[GGA-PBEsol] Ag3BiSe4 (I-42m): volume per atom = 27.3 Å³/atom
[PET-OMat-S (machine-learned potential)] hexagonal GaTaZrC (P-6m2): bulk modulus K = 149 GPa
[GGA-PBEsol] cubic RuZrSr2O6 (Fm-3m): DOS near E_F (about ±0.2 eV) = 0.260 states/eV per atom, spin polarization near the Fermi level = -80.64 %, VRH shear modulus G = 88.51 GPa, modulus of elasticity (Hill average) = 228.4 GPa, C11 = 370.7 GPa, C12 = 86.58 GPa
[HSE06 hybrid DFT] tetragonal Co2ZrEr (P4/mmm): magnetization M = 1.12 μ_B/atom
[HSE06+D3] monoclinic C6H4Br2O2Te (Pc): calculated minimum direct band gap = 3.196 eV
[HSE06 hybrid DFT] PtFeCo6 (Cmmm) (remark: doubtful): enthalpy of formation = -0.28 eV per atom
[r2SCAN meta-GGA] tetragonal ZrHfSi2 (P4/mmm), +1% axial strain in the [100] direction: lowest Γ-point phonon frequency excluding acoustic modes (imaginary reported as negative) = 98.27 cm-1
[HSEsol] MnTaSe3 (P21/m), at 2 GPa: calculated band gap = 0.00 eV